orthorhombic C3 Ce3 Mn1 (Cmcm)
functional: time-dependent r²SCAN
main peak position of the TDDFT energy-loss function: 31.4 eV

monoclinic P2 V1 (C2/m)
functional: time-dependent LDA
main peak position of the TDDFT energy-loss function: 21.9 eV